1. BaTiO₃ (010) [Amm2]/ZnS (100) [F4̄3m] heterojunction: r2SCAN+rVV10 with HSE06 band edges valence band offset (BaTiO₃ relative to ZnS) -1.10 eV, conduction band offset (BaTiO₃ relative to ZnS) -0.986 eV
2. Fm-3m BaF2(110) on Aea2 Si2CN4(100): r2SCAN+rVV10 with HSE06 band edges valence band offset (BaF₂ relative to Si₂CN₄) -2.39 eV, conduction band offset (BaF₂ relative to Si₂CN₄) 0.677 eV